BN (space group F-43m), S on N's site next to interstitial H, charge +1, spin 1/2, about Cs symmetry, nucleus: N with 4 B at 1.52 to 1.58 Å, 3.92 Å from the atom with the most spin
functional: PBEsol on HSE06 geometries
remark: this charge is never the stable one
a_iso(¹⁴N): 9.74 MHz
¹⁴N dipolar HFCC A_dip (A∥ = A_iso + 2A_dip): 0.67 MHz
¹⁴N nuclear quadrupole coupling constant: -0.50 MHz
N↑ − N↓ in the atom's Voronoi cell: 0.014 electrons

H2O adsorbed on Al-terminated NiAl(100)
functional: optB88-vdW//rev-vdW-DF2
remark: the same calculation in rev-vdW-DF2 missed its lab check
surface binding energy of the adsorbate, E_b (negative if bound): -0.87 eV

CH on Si-terminated tetragonal WSi₂(112) with 4.8 preadsorbed Cl atoms per nm², slab cell with a surface area of 1.24 nm²
functional: optB88-vdW//rev-vdW-DF2
remark: the same calculation in rev-vdW-DF2 missed its lab check on clean surfaces; the surface itself rearranges
adsorption energy difference from the bare surface (positive if weaker): 0.02 eV

rearranged bare monoclinic ZrO₂(001) after adsorption of 11.2 HCl/nm², 1.07 nm² slab cell
functional: r2SCAN+rVV10
remark: a rebuilt layer, which a real surface needn't reach
vacuum-referenced VBM of the slab's upper half: -8.28 eV
LUMO level of the upper half of the slab relative to vacuum: -4.67 eV

β-phase Si₃N₄(0001) at coverages of 6.0 NH₂ nm⁻² and 6.0 NH nm⁻², reaction Al-N-H* + SiH2I2 → Al-N-SiH2I* + HI (next cycle's ligand exchange; following N-H* + AlMe3 → N-AlMe2* + CH4 and then N-AlMe2* + NH3 → N-AlMe(NH2)* + CH4 and then N-AlMe(NH2)* + NH3 → N-Al(NH2)2* + CH4; the grafted Al is bonded to one N and two NH2 of the surface), A_cell = 1.50 nm²
functional: r2SCAN+rVV10
remark: this method missed its lab check on barriers; a barrierless path may exist; a higher saddle may lie on the way; the saddle covers only a later part of the step
reaction barrier with respect to the adsorbed initial state: 0.67 eV
energy of the transition state with respect to the infinitely separated reactants: -1.02 eV
maximum rise in energy from any state to a later one on the full reaction and desorption profile: 1.44 eV

amorphous In-Zn oxide (In:Zn = 1:1), Zn atom (bonded to 4 O; 3.87 Å from the defect) at interstitial H (charge -1; as a hydroxyl; nearest metals In at 2.5 Å, In at 2.7 Å, In at 2.8 Å, In at 2.8 Å and In at 3.1 Å)
functional: DFT-r2SCAN
remark: not checked against measurements; a learned potential made the glass; it may ionize in a larger cell; metals trap two of the electrons, and in HSE06 such forms are almost never as stable as charge +1; without the cell's charged background, about 0.2 eV higher per unit of positive charge; with the core hole its sign may differ
Zn 1s XPS binding energy shift (initial-state approximation) referenced to the mean of all Zn sites in the defect-free film: -0.21 eV
ΔE_B(Zn 1s, initial state) with respect to the same site in the defect-free cell: 0.01 eV

the aqueous cleavage of the Sc-O bond of Sc(OH)2(H2O)-OSc(OH)2(H2O) (a cluster model of Sc2O3) by F⁻, 3 further explicit waters, etchant at 1 mol/L, a path on which the metal first binds the new group
functional: LC-ωPBE-D3(BJ)/SMD//B3LYP-D4
remark: this method missed its lab check; includes the metal's uptake of water; the metal may hold too few waters; forms with a further bridge, which can be much lower, were left out
Gibbs free energy of the reactant complex relative to the separated reactants at 25 °C: -40.1 kJ mol⁻¹
Gibbs free energy change at 25 °C from the separated reactants to transition state 1 (Sc-F bond-forming step): -14.6 kJ mol⁻¹
ΔG‡ of the second TS (Sc–O scission with H transfer, 25 °C) measured from the separated reactants: -38.0 kJ mol⁻¹
Gibbs free energy of the product complex relative to the separated reactants at 25 °C: -43.3 kJ mol⁻¹

reaction Rh(acac)(cod)* + O* → Rh(cyclo[CH2CH2CHCHCH2CHCHCH])(acac)* + OH* on Rh(211) precovered with 7.9 O per nm², 1.78 nm² cell, acac: acetylacetonate, cod: 1,5-cyclooctadiene
functional: r2SCAN+rVV10//rev-vdW-DF2
remark: the same calculation in rev-vdW-DF2 missed its lab check on clean surfaces' barriers; the surface itself rearranges; the layer rearranges into a higher form than its reference, and a lower one may exist; the slab's lower magnetic state isn't used
transition-state energy relative to the separately adsorbed reactants: 1.97 eV

GaEt3 adsorbed on fluorinated bixbyite In2O3(111), with 3.4 bridging F per nm², coverage 0.56 per nm², reacted: split into GaC4H10 (on F and O) and C2H5 (on O), 1 Ga-C bond opened
functional: r2SCAN+rVV10
remark: not checked against measurements; electrons probably enter the slab's conduction band, so it's sensitive to the cell and method; other products may be lower
adsorption energy with surface reaction, referenced to the gas-phase molecule (exothermic negative): -2.15 eV

amorphous In-Ga oxide (In:Ga = 1:2), In atom (bonded to 6 O at 2.09 to 2.26 Å), defect-free, quenched sample 6
functional: DFT-r2SCAN
remark: such values missed their lab check, which had only other elements; a learned potential made the glass
quadrupole coupling constant C_Q of ¹¹⁵In: 153 MHz
EFG asymmetry parameter η: 0.29

Zr segregated at the Σ7 (321)[1̄11] symmetric tilt grain boundary in fcc Cu, solute swapped for a Cu atom 3.0 Å from the plane of the boundary, one per 0.96 nm² of boundary area
functional: DFT-r2SCAN
remark: this method missed its lab check
E_seg vs. substitutional solute in bulk Cu (E_seg < 0: segregation favored): -0.50 eV

unsupported 6-cation-layer Hf₀.₅Zr₀.₅O₂ (101) slab cleaved from the tetragonal P42/nmc phase, indexed on a 3.6 × 3.6 × 5.2 Å cell, Hf and Zr in alternate planes, 1×2 cell, bare, doped with 2 Y for Hf and 1 O vacancy per 90 Å² cell, dopants in the second cation layer at the face with the lower vacuum level before doping
functional: LDA on r2SCAN+rVV10 geometries
remark: the same calculation in r2SCAN+rVV10 missed its lab check
segregation energy relative to the middle of the film (negative = favorable): -0.463 eV per Y

zirconium-doped wurtzite ZnO (2.08% of the cation sites) with 2.08% compensating cation vacancies, zero pressure, one Zn₄₆ZrO₄₈ SQS
functional: DFT-r2SCAN
remark: the same calculation in r2SCAN+rVV10 missed its lab check
ordinary component of the high-frequency dielectric tensor, E ⊥ c: 4.29
ε_∞,∥: 4.35

zinc-blende ZnS (space group F4̄3m), sulfur on the zinc site (SZn), total magnetization (μB): 1 for q = +1, 0 for q = 0
functional: DFT-HSE06
remark: the carrier changes its orbital on the way; from an extrapolated curve; such barriers missed their lab check, and real ones can be far lower
classical hole-capture energy barrier from the crossing of the configuration-coordinate curves, initial charge 0: 0.00 eV

gaseous tBuSH, name: tert-butanethiol
functional: binary-encounter-Bethe (BEB) theory on G0W0 levels//ωB97X-D3(BJ)
remark: not checked against measurements
electron ionization (EI) cross-section peak energy: 69 eV

gas-phase protolysis Ru(C2H5)Cp(CO)2 + CH3OH → Ru(CH3O)Cp(CO)2 + C2H6
functional: transition-state theory with Eckart tunneling on r2SCAN-D4//ωB97X-D3(BJ)
remark: the same calculation in ωB97M-V missed its lab check on rates; part of the path wasn't followed, so the barrier may be higher
common logarithm of the high-pressure limiting rate coefficient in cm³ molecule⁻¹ s⁻¹ at 100 °C: -35.1
common logarithm of the high-pressure limiting rate coefficient in cm³ molecule⁻¹ s⁻¹ at 200 °C: -31.0
common logarithm of the high-pressure limiting rate coefficient in cm³ molecule⁻¹ s⁻¹ at 300 °C: -28.3
common logarithm of the high-pressure limiting rate coefficient in cm³ molecule⁻¹ s⁻¹ at 400 °C: -26.3

wurtzite GaN (space group P63mc), Ca on Ga's site next to P on N's site, charge 0, C3v symmetry
functional: RPBE at r2SCAN's lattice
interatomic distance d_P–Ga from the defect P, averaged over 3 adjacent Ga atoms: 2.207 Å

perovskite cell of 8 SrZrO₃ units with co-substitution of 1 Zr by Ga and 1 O by F, lowest-energy configuration found, zero stress, space group P1, pseudocubic axes with a ≤ b ≤ c
functional: DFT (LDA)
remark: not checked against measurements; the cell is polar, so this may be a frozen ferroelectric's response; includes local shifts around the defects
ionic dipole moment per unit volume from formal charges: 1.6 μC/cm2

initially bare 4H-SiC(11-20), after adsorbing 7.5 H per nm², 1.07 nm² cell
functional: rev-vdW-DF2//r2SCAN+rVV10
remark: r2SCAN+rVV10 missed its lab check on level shifts
vacuum-level shift ΔE_vac from the unmodified surface, with the slab-interior potential as reference: -0.57 eV

a-GaZnO (Ga:Zn = 2:1), O atom (neighbours Ga at 1.83 Å (which has 3 O), Zn at 1.90 Å (4 O), Zn at 1.97 Å (4 O); 1.8 Å from the defect) at an O vacancy with one H 3.5 Å away (charge -1; as H on metal; the missing O was bonded to 2 Ga and 1 Zn; the metals nearest to the vacant site are Ga at 1.3 Å, Ga at 1.8 Å, Zn at 2.1 Å, Ga at 3.2 Å and Ga at 3.5 Å)
functional: HSE06 on r2SCAN geometries
remark: such values missed their lab check; a learned potential made the glass; metals trap two of the electrons
electric quadrupole coupling constant C_Q of the O-17 nucleus: 4.00 MHz
EFG asymmetry parameter η: 0.26

Si (Fd-3m) doped with 1.56 at.% substitutional O (7.7×10²⁰ cm⁻³), periodic doping, neutral dopants in a C_2v configuration, cell held at the pristine r2SCAN size and shape, no spin-orbit interaction
functional: TASK on r2SCAN geometries
remark: not checked against measurements
conduction electron group velocity as a fraction of the undoped band's at the filling level for one electron per dopant atom, corrected for folding by the dopant superlattice: 0.93
retained spectral weight (unfolded conduction band, at the level for 1 electron/dopant): 77 %
projection of the conduction band onto O atoms at the Fermi energy for one electron per dopant atom: 1.2 %
CB weight on replaced host atom (undoped, at E_F for n = N_dopant): 1.6 %

S on As's site with added H near the interface of Al2O3 on As-terminated In0.5Ga0.5As(001), 4.0 Å into the In₀.₅Ga₀.₅As from its upper (001) interface with Al₂O₃, arsenic-terminated (interface 1)
functional: DFT-r2SCAN
remark: one site in one model; one charge is only metastable; its depth differs with its charge; the same calculation in HSE06 missed its lab check
thermodynamic charge transition level ε(+2/+1) referenced to the In₀.₅Ga₀.₅As valence band maximum: 0.47 eV
thermodynamic charge transition level ε(+2/0) referenced to the In₀.₅Ga₀.₅As valence band maximum: -0.05 eV

CH₃C(O)OOH + SiF₃(AsH₂) → CH₃COOH + SiF₃(OAsH₂) (in water), 1 M undissociated species in pure water, implicit solvent only
functional: r2SCAN-D4/SMD//B3LYP-D4
remark: checked against only a few measurements
reaction Gibbs energy Δ_rG at 25 °C: -373.7 kJ mol⁻¹

O(2×1)/Mo(110) with threefold-hollow adsorption at θ_O = 0.5, C atom (in C11H19O2; bonded to 3 H and C; one of 6 alike) of reacted 2,2,6,6-tetramethyl-3,5-heptanedione (enol) (split into C11H19O2 (on Mo) and H (on O)), adsorbed at a surface density of 0.55 × 10¹⁴ per cm²
functional: r2SCAN+rVV10
remark: other products may be lower
bond distance R(C–H): 1.09 Å
C–C bond length: 1.54 Å
vertical distance above the highest heavy atom of the adsorbate-free surface: 3.2 Å